Calculated properties

According to PBE, CsGeI2Br (No. 47) has an average electron effective mass of 0.21 mₑ. At the PBE level, a nanosheet of ReVSe4 shows an average electron effective mass of 0.60 mₑ. At the PBEsol level, ordered Cd0.5Zn0.5MoO4 (No. 3) (ε_biax = -0.8% in the (100) plane) shows an average electron effective mass of 1.47 mₑ. At the PBEsol+U level, VLiK2S4 (No. 70) (ε_biax = +2% in the (001) plane) shows an average electron effective mass of 1.83 mₑ. At the PBEsol level, ordered Cd0.75Zn0.25S (No. 6) shows an average electron effective mass of 0.13 mₑ. At the LAK level, Tl2In2IClBr2 (P4mm) (remark: doubtful) shows an average electron effective mass of 0.23 mₑ. At the PBEsol level, ordered Mg0.5Zn0.5O (No. 8) (biaxially strained by +2% in the (100) plane, cell otherwise fixed) shows an average electron effective mass of 0.26 mₑ. According to r²SCAN, InCsO2 (No. 194) has an average electron effective mass of 0.32 mₑ.